Computed values

Co₃Ru (space group Cmmm, #65) | MACE-MPA-0 (machine-learned potential) (remark: without LO-TO splitting) | highest-frequency Γ mode without LO–TO splitting 208 cm^-1